First-principles data

Crystal; Symmetry; Theory; Bulk modulus B0 [GPa]
Zr2TiPdSi4; #6; PET-OMat-S (machine-learned potential); 136
Cs2SrMnI6; #225; MACE-MPA-0 (machine-learned potential); 19